Calculated properties

Si dangling-bond centre with three Si neighbours near the interface of SiO2 and Si0.75Ge0.25(001) strained to Si, 0.8 Å into the Si0.75Ge0.25 from interface 2, total charge 0, reaction: Si-H → bare Si + H in a nearby bond / HISS (remark: one path at one site in one model; more than one step, with one saddle converged; the same calculation in HSE06 missed its lab check) / Ea,fwd 2.74 eV